Crystal; Symmetry; Method; Remark; Result
KAgTe; P4/nmm; PET-OMAD-S (machine-learned potential); -; "elastic constant C44 11.77 GPa; Poisson's ratio (Hill average) 0.271; longitudinal speed of sound in a polycrystal 2.865 km/s; transverse speed of sound in a polycrystal 1.606 km/s; elastic Debye temperature 172.8 K"
LaRu2B2; I4/mmm; DFT-HSE06; doubtful: the cell is unstable against strain in DFT; "elastic constant C44 16.62 GPa; Poisson's ratio (Hill average) 0.319"
ordered TiPtNiIn0.5Al0.5; P-4m2; MACE-MPA-0 (machine-learned potential); -; "elastic constant C44 76.91 GPa; Poisson's ratio (Hill average) 0.372; longitudinal speed of sound in a polycrystal 4.647 km/s; transverse speed of sound in a polycrystal 2.099 km/s; elastic Debye temperature 286.2 K"
NaK2Br3; I4/mmm; PET-MAD-S 1.6 (machine-learned potential); -; "elastic constant C44 6.57 GPa; Poisson's ratio (Hill average) 0.252; longitudinal speed of sound in a polycrystal 3.241 km/s; transverse speed of sound in a polycrystal 1.865 km/s; elastic Debye temperature 192.4 K"